r2SCAN gives a Zn atom (bonded to 4 O; to 5 O without the defect; 3.69 Å from the defect) at interstitial H (charge +1; as a hydroxyl; nearest metals In at 2.4 Å, In at 2.6 Å, Ga at 2.9 Å, Ga at 3.0 Å and Zn at 3.2 Å) in amorphous InGaZnO4 of low density (5.24 g/cm³) (remark: not checked against measurements; a learned potential made the glass; without the cell's charged background, about 0.2 eV higher per unit of positive charge; with the core hole its sign may differ) a ΔEB(Zn 1s, initial state) with respect to the pristine-film Zn average of -0.48 eV and an initial-state ΔBE(Zn 1s) vs. the same atom without the defect of 0.12 eV.